formula, symmetry, theory, energy of mixing from Ga4P2AsSb and Al4P2AsSb in the Pmm2 structure [meV/atom]
Al3GaP2AsSb, Pmm2, SCAN, 13.94